DFT results

- LaMnRuSi2 [I-4m2], +1.5% uniaxial strain along [100]: DFT (LDA) DOS within ~0.2 eV of EF 0.739 states/eV per atom, DOS spin polarization near EF -29.75 %, maximum local spin moment 2.238 Bohr magnetons
- WMoCo2Al4 [Pmm2], -0.5% biaxial strain in the (001) plane: DFT-PBE (remark: not the ground state) DOS within ~0.2 eV of EF 0.784 states/eV per atom, DOS spin polarization near EF 6.90 %, maximum local spin moment 0.954 Bohr magnetons, strain energy 0.592 meV per atom, mean in-plane stress σ∥ (positive = tensile) -1.389 GPa
- Sr2RuSnO6 [Fm-3m]: DFT (LDA) DOS within ~0.2 eV of EF 0.455 states/eV per atom, DOS spin polarization near EF -76.83 %, maximum local spin moment 1.302 Bohr magnetons
- cobalt diarsenide [Pnnm], +2% uniaxial strain along [100], other dimensions held: DFT-PBE DOS within ~0.2 eV of EF 0.358 states/eV per atom, strain energy 4.734 meV per atom, uniaxial stress σ (positive in tension) 4.881 GPa
- LaTl3 [Pm-3m], on the lattice of LaIn3: DFT-PBEsol DOS within ~0.2 eV of EF 0.497 states/eV per atom, Hill shear modulus 30.63 GPa, aggregate Young's modulus Y (VRH) 80.39 GPa, elastic tensor component C11 102.9 GPa, elastic tensor component C12 55.56 GPa, elastic tensor component C44 36.40 GPa
- SrMn2P2 [P-3m1]: DFT-r2SCAN DOS within ~0.2 eV of EF 0.596 states/eV per atom, DOS spin polarization near EF -8.39 %, maximum local spin moment 2.606 Bohr magnetons
- Rb4CuAsBr3 [P-6m2]: DFT-PBEsol DOS within ~0.2 eV of EF 0.254 states/eV per atom
- tantalum disulfide [R-3m], -1% biaxial strain in the (0001) plane: PBE+D3(BJ) DOS within ~0.2 eV of EF 0.454 states/eV per atom, strain energy 2.666 meV per atom, mean in-plane stress σ∥ (positive = tensile) -2.173 GPa
- ScTaPd6 [P4/mmm], +3% uniaxial strain along [110]: DFT-r2SCAN (remark: doubtful) DOS within ~0.2 eV of EF 0.246 states/eV per atom
- HfReS2Se2 [P-6m2], +1.2% biaxial strain in the (0001) plane: DFT-PBE DOS within ~0.2 eV of EF 0.381 states/eV per atom
- CrB-type yttrium monosilicide [Cmcm]: DFT-PBEsol DOS within ~0.2 eV of EF 0.537 states/eV per atom, mean Fermi velocity ⟨vF⟩ 4.317 10⁵ m/s
- TaVCo6 [P-6m2]: WC DOS within ~0.2 eV of EF 0.910 states/eV per atom